Relaxed structures from a DFT study of W at the Σ7 (321)[-111] symmetric tilt grain boundary in fcc Cu

They can include metastable forms and reference structures, such as a clean host or a free molecule. Learned potentials proposed many of the starting structures, and made any amorphous part.

A periodic cell (Cu199W), relaxed in r2SCAN with the first 32 atoms held:
200
Lattice="8.2576 -3.8621 0 8.2576 7.7243 0 0 0 24.3917" pbc="T T T"
Cu 5.228 -0.902 0.662
Cu 3.164 2.96 0.662
Cu 9.357 2.96 0.662
Cu 7.293 6.822 0.662
Cu 3.298 0.558 1.048
Cu 9.491 0.558 1.048
Cu 7.427 4.42 1.048
Cu 13.62 4.42 1.048
Cu 9.492 -2.159 1.667
Cu 7.427 1.703 1.667
Cu 13.621 1.704 1.667
Cu 11.556 5.566 1.667
Cu 7.43 -0.774 1.836
Cu 5.365 3.088 1.836
Cu 11.559 3.088 1.836
Cu 9.494 6.95 1.836
Cu 4.968 -0.919 22.712
Cu 11.162 -0.919 22.712
Cu 9.097 2.943 22.712
Cu 15.29 2.943 22.712
Cu 6.919 -2.384 23.582
Cu 4.854 1.478 23.582
Cu 11.048 1.478 23.582
Cu 8.983 5.34 23.582
Cu 0.879 0.191 23.867
Cu 7.073 0.191 23.867
Cu 5.008 4.053 23.867
Cu 11.202 4.053 23.867
Cu 2.865 -1.233 23.986
Cu 9.059 -1.233 23.986
Cu 6.994 2.629 23.986
Cu 13.188 2.629 23.986
Cu 7.429 -3.179 2.499
Cu 5.365 0.682 2.499
Cu 11.558 0.682 2.497
Cu 9.494 4.546 2.497
Cu 5.385 -1.779 3.007
Cu 3.32 2.081 3.006
Cu 9.513 2.082 3.004
Cu 7.45 5.944 3.007
Cu 3.287 -0.412 3.417
Cu 9.476 -0.415 3.416
Cu 7.413 3.448 3.412
Cu 13.608 3.449 3.414
Cu 1.234 0.919 3.947
Cu 7.426 0.916 3.944
Cu 5.362 4.781 3.946
Cu 11.558 4.781 3.947
Cu 7.436 -1.533 4.38
Cu 5.372 2.33 4.379
Cu 11.566 2.331 4.379
Cu 9.503 6.195 4.379
Cu 5.356 -0.144 4.893
Cu 11.546 -0.145 4.886
Cu 9.485 3.721 4.883
Cu 15.679 3.72 4.891
Cu 3.296 1.231 5.37
Cu 9.489 1.231 5.361
Cu 7.424 5.09 5.361
Cu 13.62 5.093 5.366
Cu 3.296 -1.254 5.816
Cu 9.482 -1.257 5.817
Cu 7.421 2.604 5.806
Cu 13.617 2.61 5.813
Cu 1.232 0.112 6.316
Cu 7.425 0.106 6.316
Cu 5.358 3.974 6.311
Cu 11.554 3.976 6.312
Cu 7.413 -2.356 6.807
Cu 5.349 1.5 6.8
Cu 11.549 1.508 6.793
Cu 9.48 5.369 6.792
Cu 5.361 -0.964 7.277
Cu 3.291 2.903 7.262
Cu 9.487 2.903 7.254
Cu 7.424 6.764 7.263
Cu 9.489 0.401 7.739
Cu 7.421 4.259 7.738
Cu 3.291 0.39 7.759
Cu 13.616 4.26 7.756
Cu 9.482 -2.098 8.18
Cu 7.413 1.773 8.171
Cu 13.613 1.771 8.181
Cu 11.545 5.631 8.187
Cu 7.433 -0.72 8.741
Cu 5.36 3.139 8.707
Cu 11.552 3.144 8.705
Cu 9.486 6.994 8.711
Cu 5.322 0.706 9.25
Cu 11.532 0.715 9.234
Cu 9.453 4.566 9.233
Cu 7.394 -3.157 9.262
Cu 5.377 -1.765 9.624
Cu 3.309 2.104 9.594
Cu 9.496 2.105 9.592
Cu 7.425 5.961 9.601
Cu 3.277 -0.502 10.134
Cu 9.493 -0.484 10.104
Cu 7.405 3.392 10.1
Cu 13.591 3.352 10.129
Cu 1.217 0.924 10.512
Cu 7.392 0.977 10.503
Cu 5.329 4.782 10.518
Cu 11.503 4.78 10.513
Cu 5.454 2.398 11.406
Cu 11.636 2.397 11.405
Cu 9.57 6.239 11.394
W 7.497 -1.451 11.464
Cu 5.253 -0.173 11.688
Cu 11.499 -0.174 11.671
Cu 15.615 3.646 11.674
Cu 9.412 3.661 11.671
Cu 9.495 1.216 11.782
Cu 3.288 1.255 11.785
Cu 7.427 5.068 11.792
Cu 13.569 5.062 11.797
Cu 0.977 0.913 12.866
Cu 7.157 0.882 12.856
Cu 5.095 4.743 12.866
Cu 11.263 4.742 12.865
Cu 2.912 -0.567 13.233
Cu 9.133 -0.544 13.294
Cu 7.034 3.29 13.264
Cu 13.209 3.278 13.258
Cu 4.975 -1.703 13.866
Cu 9.105 2.149 13.867
Cu 2.925 2.156 13.874
Cu 7.028 6.013 13.867
Cu 7.033 -3.087 14.001
Cu 4.966 0.773 14.05
Cu 9.082 4.623 14.044
Cu 11.174 0.772 14.063
Cu 7.041 -0.692 14.685
Cu 4.977 3.173 14.711
Cu 11.16 3.176 14.712
Cu 9.097 7.029 14.694
Cu 9.082 -2.092 15.217
Cu 7.015 1.775 15.213
Cu 13.213 1.778 15.219
Cu 11.144 5.639 15.201
Cu 2.918 0.403 15.607
Cu 9.113 0.42 15.64
Cu 7.044 4.272 15.627
Cu 13.241 4.275 15.612
Cu 4.97 -0.923 16.148
Cu 15.291 2.948 16.144
Cu 11.159 -0.918 16.15
Cu 9.097 2.943 16.152
Cu 7.02 -2.333 16.572
Cu 4.956 1.524 16.582
Cu 11.155 1.534 16.593
Cu 9.087 5.391 16.58
Cu 0.845 0.139 17.085
Cu 7.036 0.135 17.086
Cu 4.972 4.001 17.094
Cu 11.167 4.007 17.093
Cu 2.902 -1.23 17.568
Cu 9.091 -1.232 17.57
Cu 7.031 2.629 17.574
Cu 13.224 2.635 17.572
Cu 2.904 1.254 18.011
Cu 9.096 1.256 18.023
Cu 7.033 5.117 18.014
Cu 13.228 5.116 18.016
Cu 4.963 -0.112 18.517
Cu 11.155 -0.112 18.52
Cu 9.093 3.752 18.52
Cu 15.289 3.751 18.512
Cu 7.034 -1.507 19.001
Cu 4.972 2.357 19
Cu 11.164 2.359 19.005
Cu 9.1 6.22 18.998
Cu 9.094 -2.9 19.462
Cu 7.028 0.959 19.464
Cu 13.224 0.963 19.464
Cu 11.16 4.825 19.465
Cu 2.898 -0.392 19.953
Cu 9.089 -0.393 19.954
Cu 7.027 3.471 19.956
Cu 13.223 3.471 19.955
Cu 4.97 -1.765 20.386
Cu 2.906 2.095 20.384
Cu 9.098 2.096 20.388
Cu 7.036 5.959 20.384
Cu 7.024 -3.137 20.911
Cu 4.958 0.726 20.912
Cu 11.152 0.726 20.915
Cu 9.088 4.589 20.913
Cu 7.049 -0.704 21.45
Cu 4.984 3.161 21.446
Cu 11.179 3.162 21.448
Cu 9.114 7.024 21.448
Cu 9.079 -2.095 21.795
Cu 7.013 1.768 21.796
Cu 13.208 1.767 21.797
Cu 11.143 5.631 21.796
Cu 2.902 0.5 22.331
Cu 9.093 0.499 22.33
Cu 7.029 4.363 22.33
Cu 13.223 4.363 22.33

A periodic cell (Cu199W), relaxed in r2SCAN with the first 32 atoms held:
200
Lattice="8.2576 -3.8621 0 8.2576 7.7243 0 0 0 24.3917" pbc="T T T"
Cu 5.228 -0.902 0.662
Cu 3.164 2.96 0.662
Cu 9.357 2.96 0.662
Cu 7.293 6.822 0.662
Cu 3.298 0.558 1.048
Cu 9.491 0.558 1.048
Cu 7.427 4.42 1.048
Cu 13.62 4.42 1.048
Cu 9.492 -2.159 1.667
Cu 7.427 1.703 1.667
Cu 13.621 1.704 1.667
Cu 11.556 5.566 1.667
Cu 7.43 -0.774 1.836
Cu 5.365 3.088 1.836
Cu 11.559 3.088 1.836
Cu 9.494 6.95 1.836
Cu 4.968 -0.919 22.712
Cu 11.162 -0.919 22.712
Cu 9.097 2.943 22.712
Cu 15.29 2.943 22.712
Cu 6.919 -2.384 23.582
Cu 4.854 1.478 23.582
Cu 11.048 1.478 23.582
Cu 8.983 5.34 23.582
Cu 0.879 0.191 23.867
Cu 7.073 0.191 23.867
Cu 5.008 4.053 23.867
Cu 11.202 4.053 23.867
Cu 2.865 -1.233 23.986
Cu 9.059 -1.233 23.986
Cu 6.994 2.629 23.986
Cu 13.188 2.629 23.986
Cu 7.431 -3.182 2.496
Cu 5.368 0.68 2.497
Cu 11.56 0.68 2.496
Cu 9.496 4.542 2.496
Cu 5.387 -1.784 3.007
Cu 3.324 2.078 3.006
Cu 9.517 2.078 3.005
Cu 7.452 5.94 3.007
Cu 3.29 -0.418 3.413
Cu 9.482 -0.417 3.413
Cu 7.419 3.443 3.416
Cu 13.611 3.444 3.415
Cu 1.239 0.91 3.944
Cu 7.433 0.912 3.947
Cu 5.368 4.772 3.944
Cu 11.56 4.77 3.944
Cu 7.443 -1.539 4.375
Cu 5.38 2.322 4.379
Cu 11.571 2.323 4.376
Cu 9.508 6.183 4.378
Cu 5.363 -0.152 4.888
Cu 11.556 -0.151 4.883
Cu 9.491 3.708 4.887
Cu 15.683 3.711 4.885
Cu 3.307 1.218 5.363
Cu 9.499 1.22 5.366
Cu 7.433 5.08 5.366
Cu 13.627 5.082 5.366
Cu 3.303 -1.272 5.807
Cu 9.496 -1.267 5.807
Cu 7.433 2.594 5.817
Cu 13.623 2.594 5.809
Cu 1.24 0.095 6.308
Cu 7.436 0.097 6.313
Cu 5.372 3.959 6.31
Cu 11.563 3.959 6.312
Cu 7.429 -2.37 6.794
Cu 5.365 1.488 6.802
Cu 11.558 1.492 6.792
Cu 9.492 5.348 6.799
Cu 3.306 2.884 7.249
Cu 5.37 -0.979 7.264
Cu 9.502 2.885 7.266
Cu 7.434 6.746 7.255
Cu 3.303 0.37 7.737
Cu 9.502 0.379 7.747
Cu 13.628 4.239 7.747
Cu 7.437 4.238 7.754
Cu 9.493 -2.111 8.175
Cu 7.432 1.75 8.188
Cu 13.621 1.755 8.176
Cu 11.556 5.609 8.181
Cu 7.439 -0.742 8.712
Cu 5.375 3.118 8.708
Cu 11.566 3.117 8.715
Cu 9.502 6.979 8.706
Cu 7.409 -3.18 9.232
Cu 5.347 0.682 9.241
Cu 11.549 0.682 9.225
Cu 9.477 4.545 9.254
Cu 5.38 -1.791 9.598
Cu 3.317 2.071 9.572
Cu 9.513 2.069 9.607
Cu 7.444 5.945 9.589
Cu 3.307 -0.517 10.114
Cu 9.497 -0.508 10.119
Cu 7.437 3.341 10.136
Cu 13.613 3.348 10.13
Cu 1.229 0.903 10.499
Cu 7.424 0.899 10.519
Cu 5.383 4.767 10.494
Cu 11.557 4.757 10.517
Cu 7.52 -1.508 11.334
Cu 11.665 2.343 11.422
Cu 5.475 2.358 11.354
Cu 9.623 6.243 11.38
Cu 11.542 -0.224 11.63
Cu 5.324 -0.209 11.667
Cu 9.467 3.653 11.665
Cu 15.632 3.656 11.653
Cu 3.333 1.207 11.769
Cu 9.527 1.202 11.816
Cu 7.503 5.088 11.781
Cu 13.648 5.078 11.8
Cu 0.95 0.874 12.84
Cu 5.137 4.791 12.822
Cu 7.141 0.911 12.863
Cu 11.281 4.785 12.859
Cu 9.026 -0.602 13.229
Cu 6.992 3.315 13.23
Cu 2.885 -0.553 13.258
Cu 13.182 3.307 13.264
Cu 2.871 2.129 13.835
Cu 7.032 6.054 13.843
Cu 4.951 -1.693 13.865
Cu 9.042 2.222 13.858
Cu 7.009 -3.065 14.011
Cu 4.947 0.776 14.032
W 11.148 0.808 13.991
Cu 9.081 4.681 14.012
Cu 6.996 -0.667 14.712
Cu 4.956 3.182 14.676
Cu 11.126 3.252 14.727
Cu 9.08 7.063 14.711
Cu 9.047 -2.078 15.204
Cu 6.992 1.792 15.21
Cu 13.216 1.807 15.213
Cu 11.127 5.683 15.223
Cu 2.901 0.437 15.627
Cu 9.079 0.422 15.61
Cu 7.039 4.293 15.593
Cu 13.229 4.3 15.626
Cu 11.143 -0.893 16.119
Cu 15.288 2.966 16.145
Cu 4.95 -0.904 16.155
Cu 9.073 2.961 16.156
Cu 7.009 -2.315 16.584
Cu 4.941 1.545 16.58
Cu 11.134 1.557 16.581
Cu 9.074 5.406 16.58
Cu 0.839 0.162 17.096
Cu 7.016 0.157 17.099
Cu 4.962 4.02 17.08
Cu 11.154 4.029 17.109
Cu 2.889 -1.212 17.579
Cu 9.081 -1.216 17.567
Cu 7.014 2.649 17.566
Cu 13.214 2.65 17.569
Cu 2.896 1.274 18.016
Cu 9.084 1.267 18.017
Cu 7.022 5.13 18.002
Cu 13.218 5.134 18.022
Cu 4.948 -0.095 18.522
Cu 11.146 -0.101 18.506
Cu 9.081 3.76 18.519
Cu 15.276 3.762 18.515
Cu 7.027 -1.492 19.003
Cu 4.962 2.373 18.997
Cu 11.156 2.368 19.007
Cu 9.089 6.23 19.001
Cu 9.085 -2.888 19.464
Cu 7.021 0.975 19.464
Cu 13.215 0.973 19.457
Cu 11.151 4.835 19.472
Cu 2.888 -0.384 19.961
Cu 9.085 -0.383 19.956
Cu 7.02 3.482 19.952
Cu 13.213 3.478 19.954
Cu 4.966 -1.756 20.387
Cu 2.9 2.104 20.383
Cu 9.094 2.102 20.385
Cu 7.028 5.962 20.382
Cu 7.019 -3.131 20.911
Cu 4.955 0.735 20.915
Cu 11.149 0.729 20.909
Cu 9.083 4.594 20.914
Cu 7.048 -0.696 21.45
Cu 4.982 3.167 21.446
Cu 9.109 7.028 21.449
Cu 11.174 3.164 21.453
Cu 9.076 -2.091 21.796
Cu 7.013 1.774 21.794
Cu 13.204 1.77 21.795
Cu 11.14 5.633 21.799
Cu 2.899 0.503 22.331
Cu 9.094 0.503 22.331
Cu 7.027 4.364 22.331
Cu 13.221 4.364 22.328

A periodic cell (Cu199W), relaxed in r2SCAN with the first 32 atoms held:
200
Lattice="8.2576 -3.8621 0 8.2576 7.7243 0 0 0 24.3917" pbc="T T T"
Cu 5.228 -0.902 0.662
Cu 3.164 2.96 0.662
Cu 9.357 2.96 0.662
Cu 7.293 6.822 0.662
Cu 3.298 0.558 1.048
Cu 9.491 0.558 1.048
Cu 7.427 4.42 1.048
Cu 13.62 4.42 1.048
Cu 9.492 -2.159 1.667
Cu 7.427 1.703 1.667
Cu 13.621 1.704 1.667
Cu 11.556 5.566 1.667
Cu 7.43 -0.774 1.836
Cu 5.365 3.088 1.836
Cu 11.559 3.088 1.836
Cu 9.494 6.95 1.836
Cu 4.968 -0.919 22.712
Cu 11.162 -0.919 22.712
Cu 9.097 2.943 22.712
Cu 15.29 2.943 22.712
Cu 6.919 -2.384 23.582
Cu 4.854 1.478 23.582
Cu 11.048 1.478 23.582
Cu 8.983 5.34 23.582
Cu 0.879 0.191 23.867
Cu 7.073 0.191 23.867
Cu 5.008 4.053 23.867
Cu 11.202 4.053 23.867
Cu 2.865 -1.233 23.986
Cu 9.059 -1.233 23.986
Cu 6.994 2.629 23.986
Cu 13.188 2.629 23.986
Cu 7.431 -3.18 2.5
Cu 5.365 0.686 2.498
Cu 11.56 0.682 2.501
Cu 9.494 4.545 2.497
Cu 5.385 -1.777 3.004
Cu 3.319 2.083 3.006
Cu 9.513 2.082 3.005
Cu 7.448 5.942 3.009
Cu 3.28 -0.415 3.406
Cu 9.477 -0.411 3.41
Cu 7.412 3.452 3.416
Cu 13.608 3.45 3.414
Cu 1.232 0.922 3.948
Cu 7.426 0.922 3.947
Cu 11.556 4.783 3.943
Cu 5.364 4.784 3.953
Cu 7.435 -1.529 4.377
Cu 5.37 2.337 4.382
Cu 11.566 2.334 4.37
Cu 9.5 6.194 4.378
Cu 5.346 -0.139 4.881
Cu 11.545 -0.142 4.89
Cu 9.481 3.719 4.884
Cu 15.677 3.719 4.889
Cu 3.299 1.23 5.358
Cu 9.486 1.231 5.363
Cu 7.426 5.094 5.378
Cu 13.621 5.097 5.36
Cu 3.293 -1.251 5.809
Cu 9.481 -1.254 5.811
Cu 7.414 2.612 5.816
Cu 13.617 2.612 5.815
Cu 1.237 0.118 6.308
Cu 7.41 0.114 6.305
Cu 5.358 3.977 6.324
Cu 11.553 3.985 6.298
Cu 7.416 -2.352 6.796
Cu 5.348 1.507 6.799
Cu 11.542 1.518 6.793
Cu 9.482 5.369 6.801
Cu 5.357 -0.96 7.257
Cu 3.289 2.901 7.267
Cu 9.475 2.908 7.252
Cu 7.433 6.773 7.267
Cu 3.291 0.399 7.742
Cu 9.464 0.386 7.749
Cu 13.617 4.266 7.743
Cu 7.426 4.261 7.77
Cu 9.465 -2.101 8.189
Cu 7.402 1.768 8.184
Cu 13.625 1.783 8.192
Cu 11.544 5.655 8.178
Cu 7.409 -0.721 8.71
Cu 5.363 3.133 8.739
Cu 11.534 3.196 8.691
Cu 9.489 7.01 8.707
Cu 5.325 0.694 9.247
Cu 7.386 -3.15 9.257
W 11.519 0.719 9.306
Cu 9.453 4.595 9.261
Cu 5.361 -1.766 9.6
Cu 3.285 2.048 9.609
Cu 9.439 2.143 9.583
Cu 7.443 5.979 9.62
Cu 3.28 -0.513 10.131
Cu 13.593 3.372 10.12
Cu 9.436 -0.548 10.162
Cu 7.397 3.378 10.156
Cu 1.194 0.894 10.532
Cu 7.399 0.917 10.516
Cu 11.528 4.781 10.524
Cu 5.407 4.808 10.573
Cu 7.499 -1.492 11.443
Cu 5.462 2.368 11.419
Cu 11.679 2.393 11.44
Cu 9.619 6.262 11.434
Cu 5.305 -0.193 11.675
Cu 11.521 -0.222 11.736
Cu 9.456 3.668 11.683
Cu 15.615 3.672 11.69
Cu 3.306 1.211 11.801
Cu 9.546 1.228 11.756
Cu 7.516 5.106 11.819
Cu 13.614 5.087 11.79
Cu 0.966 0.892 12.876
Cu 7.173 0.887 12.856
Cu 5.117 4.769 12.894
Cu 11.296 4.762 12.876
Cu 9.119 -0.556 13.243
Cu 7.051 3.291 13.232
Cu 2.912 -0.559 13.277
Cu 13.245 3.318 13.28
Cu 4.98 -1.71 13.872
Cu 2.911 2.14 13.888
Cu 9.112 2.138 13.851
Cu 7.043 6.02 13.88
Cu 4.974 0.769 14.034
Cu 9.104 4.619 14.05
Cu 7.038 -3.093 14.058
Cu 11.17 0.756 14.075
Cu 7.041 -0.687 14.699
Cu 4.974 3.169 14.701
Cu 11.169 3.168 14.7
Cu 9.102 7.031 14.709
Cu 9.081 -2.085 15.216
Cu 7.019 1.776 15.202
Cu 13.212 1.779 15.225
Cu 11.149 5.638 15.221
Cu 2.919 0.406 15.636
Cu 9.114 0.409 15.617
Cu 7.048 4.268 15.615
Cu 13.241 4.275 15.634
Cu 9.1 2.937 16.14
Cu 4.973 -0.918 16.151
Cu 11.166 -0.922 16.16
Cu 15.291 2.942 16.16
Cu 7.025 -2.33 16.586
Cu 4.961 1.528 16.58
Cu 11.152 1.53 16.591
Cu 9.088 5.386 16.582
Cu 0.846 0.139 17.096
Cu 7.042 0.142 17.09
Cu 4.976 4.001 17.095
Cu 11.165 3.999 17.091
Cu 2.902 -1.234 17.578
Cu 9.097 -1.23 17.573
Cu 7.033 2.631 17.566
Cu 13.223 2.631 17.579
Cu 2.906 1.255 18.02
Cu 9.099 1.255 18.014
Cu 7.034 5.115 18.014
Cu 13.227 5.119 18.017
Cu 4.965 -0.11 18.516
Cu 11.159 -0.11 18.522
Cu 9.093 3.748 18.515
Cu 15.286 3.754 18.521
Cu 7.037 -1.504 19.004
Cu 4.974 2.357 19.003
Cu 11.164 2.358 19.007
Cu 9.1 6.217 19.003
Cu 9.096 -2.9 19.467
Cu 7.031 0.963 19.463
Cu 13.225 0.962 19.468
Cu 11.159 4.822 19.466
Cu 2.899 -0.391 19.957
Cu 9.092 -0.39 19.956
Cu 7.029 3.47 19.954
Cu 13.221 3.473 19.959
Cu 4.971 -1.765 20.385
Cu 2.908 2.096 20.387
Cu 9.1 2.096 20.386
Cu 7.035 5.958 20.384
Cu 7.025 -3.135 20.916
Cu 4.961 0.726 20.914
Cu 11.154 0.726 20.915
Cu 9.089 4.587 20.914
Cu 4.986 3.16 21.449
Cu 9.114 7.022 21.45
Cu 7.051 -0.7 21.45
Cu 11.179 3.16 21.451
Cu 9.08 -2.094 21.796
Cu 7.015 1.767 21.795
Cu 13.208 1.768 21.797
Cu 11.144 5.63 21.795
Cu 2.901 0.5 22.331
Cu 9.095 0.501 22.333
Cu 7.03 4.362 22.328
Cu 13.223 4.364 22.333

A periodic cell (Cu199W), relaxed in r2SCAN with the first 32 atoms held:
200
Lattice="8.2576 -3.8621 0 8.2576 7.7243 0 0 0 24.3917" pbc="T T T"
Cu 5.228 -0.902 0.662
Cu 3.164 2.96 0.662
Cu 9.357 2.96 0.662
Cu 7.293 6.822 0.662
Cu 3.298 0.558 1.048
Cu 9.491 0.558 1.048
Cu 7.427 4.42 1.048
Cu 13.62 4.42 1.048
Cu 9.492 -2.159 1.667
Cu 7.427 1.703 1.667
Cu 13.621 1.704 1.667
Cu 11.556 5.566 1.667
Cu 7.43 -0.774 1.836
Cu 5.365 3.088 1.836
Cu 11.559 3.088 1.836
Cu 9.494 6.95 1.836
Cu 4.968 -0.919 22.712
Cu 11.162 -0.919 22.712
Cu 9.097 2.943 22.712
Cu 15.29 2.943 22.712
Cu 6.919 -2.384 23.582
Cu 4.854 1.478 23.582
Cu 11.048 1.478 23.582
Cu 8.983 5.34 23.582
Cu 0.879 0.191 23.867
Cu 7.073 0.191 23.867
Cu 5.008 4.053 23.867
Cu 11.202 4.053 23.867
Cu 2.865 -1.233 23.986
Cu 9.059 -1.233 23.986
Cu 6.994 2.629 23.986
Cu 13.188 2.629 23.986
Cu 7.43 -3.18 2.497
Cu 5.366 0.683 2.497
Cu 11.559 0.682 2.495
Cu 9.495 4.544 2.497
Cu 5.384 -1.78 3.005
Cu 3.32 2.081 3.007
Cu 9.513 2.081 3.005
Cu 7.449 5.941 3.006
Cu 3.287 -0.412 3.414
Cu 9.48 -0.415 3.412
Cu 7.415 3.448 3.414
Cu 13.607 3.449 3.412
Cu 1.236 0.917 3.947
Cu 7.429 0.918 3.946
Cu 5.364 4.778 3.945
Cu 11.557 4.78 3.947
Cu 7.438 -1.532 4.374
Cu 5.373 2.329 4.376
Cu 11.565 2.329 4.374
Cu 9.502 6.192 4.374
Cu 5.358 -0.143 4.886
Cu 11.55 -0.144 4.886
Cu 9.484 3.718 4.886
Cu 15.679 3.717 4.886
Cu 3.3 1.23 5.369
Cu 9.492 1.227 5.364
Cu 7.427 5.089 5.367
Cu 13.622 5.092 5.364
Cu 3.295 -1.255 5.809
Cu 9.489 -1.257 5.808
Cu 7.423 2.604 5.809
Cu 13.615 2.604 5.806
Cu 1.235 0.109 6.311
Cu 7.427 0.109 6.31
Cu 5.362 3.969 6.312
Cu 11.554 3.97 6.309
Cu 7.421 -2.358 6.792
Cu 5.355 1.503 6.8
Cu 11.546 1.502 6.796
Cu 9.483 5.367 6.794
Cu 5.359 -0.963 7.259
Cu 3.294 2.899 7.263
Cu 9.486 2.895 7.257
Cu 7.423 6.758 7.258
Cu 9.49 0.389 7.749
Cu 13.618 4.254 7.742
Cu 3.297 0.392 7.754
Cu 7.423 4.249 7.752
Cu 9.485 -2.094 8.18
Cu 7.417 1.764 8.181
Cu 13.607 1.767 8.176
Cu 11.547 5.629 8.176
Cu 7.427 -0.724 8.704
Cu 5.358 3.135 8.708
Cu 11.552 3.138 8.707
Cu 9.49 7.002 8.713
Cu 7.402 -3.164 9.228
Cu 5.339 0.702 9.248
Cu 11.526 0.704 9.243
Cu 9.46 4.566 9.229
Cu 5.371 -1.768 9.591
Cu 3.306 2.093 9.601
Cu 9.495 2.095 9.59
Cu 7.431 5.955 9.589
Cu 3.293 -0.493 10.126
Cu 9.478 -0.497 10.133
Cu 7.409 3.355 10.13
Cu 13.607 3.37 10.113
Cu 1.22 0.931 10.513
Cu 7.413 0.915 10.519
Cu 5.351 4.785 10.503
Cu 11.538 4.791 10.504
Cu 7.5 -1.5 11.319
Cu 5.462 2.377 11.39
Cu 11.666 2.396 11.385
Cu 9.593 6.256 11.365
Cu 11.516 -0.191 11.649
Cu 9.435 3.684 11.631
Cu 15.613 3.668 11.65
Cu 5.313 -0.19 11.675
Cu 3.32 1.233 11.8
Cu 9.53 1.245 11.779
Cu 7.463 5.098 11.779
Cu 13.627 5.096 11.785
Cu 0.949 0.853 12.846
Cu 13.356 0.922 12.838
Cu 11.262 4.75 12.845
Cu 7.166 0.92 12.863
Cu 9.066 -0.61 13.137
Cu 2.88 -0.569 13.24
Cu 6.997 3.328 13.236
Cu 13.201 3.311 13.246
Cu 9.087 2.25 13.8
Cu 7.013 6.038 13.849
Cu 4.916 -1.722 13.859
Cu 2.865 2.183 13.864
Cu 6.999 -3.09 14.013
Cu 4.928 0.782 14.012
Cu 11.146 0.82 13.97
Cu 9.075 4.674 14.007
Cu 6.966 -0.697 14.666
Cu 4.93 3.2 14.684
Cu 11.151 3.192 14.709
Cu 9.074 7.03 14.705
Cu 9.043 -2.113 15.175
Cu 6.963 1.81 15.19
Cu 13.199 1.788 15.199
Cu 11.117 5.642 15.21
Cu 2.899 0.412 15.606
W 9.096 0.422 15.552
Cu 7.038 4.293 15.602
Cu 13.226 4.281 15.618
Cu 4.943 -0.918 16.145
Cu 15.278 2.95 16.142
Cu 9.089 2.974 16.136
Cu 11.179 -0.94 16.161
Cu 7.007 -2.329 16.573
Cu 4.955 1.525 16.576
Cu 11.174 1.543 16.59
Cu 9.077 5.412 16.59
Cu 7.019 0.139 17.091
Cu 0.834 0.152 17.092
Cu 4.983 4.008 17.084
Cu 11.163 4.012 17.1
Cu 2.894 -1.228 17.572
Cu 9.092 -1.237 17.573
Cu 7.03 2.636 17.563
Cu 13.235 2.645 17.573
Cu 2.904 1.243 18.02
Cu 9.097 1.266 18.025
Cu 7.033 5.12 18.011
Cu 13.225 5.124 18.016
Cu 4.953 -0.112 18.522
Cu 11.159 -0.111 18.516
Cu 9.093 3.756 18.517
Cu 15.291 3.758 18.518
Cu 7.032 -1.503 19.003
Cu 4.97 2.358 18.995
Cu 11.169 2.364 19.007
Cu 9.099 6.223 19.003
Cu 9.097 -2.905 19.474
Cu 7.027 0.964 19.466
Cu 13.225 0.964 19.459
Cu 11.159 4.828 19.47
Cu 2.892 -0.393 19.963
Cu 9.088 -0.394 19.956
Cu 7.027 3.468 19.95
Cu 13.222 3.472 19.955
Cu 4.971 -1.765 20.385
Cu 2.907 2.098 20.384
Cu 9.101 2.1 20.393
Cu 7.035 5.958 20.384
Cu 7.024 -3.135 20.912
Cu 4.959 0.727 20.912
Cu 11.153 0.725 20.909
Cu 9.089 4.588 20.911
Cu 4.986 3.161 21.445
Cu 7.05 -0.701 21.453
Cu 11.18 3.159 21.451
Cu 9.112 7.018 21.459
Cu 9.079 -2.096 21.797
Cu 7.014 1.768 21.795
Cu 13.21 1.765 21.795
Cu 11.145 5.629 21.798
Cu 2.903 0.502 22.332
Cu 9.095 0.499 22.328
Cu 7.032 4.36 22.328
Cu 13.226 4.362 22.328
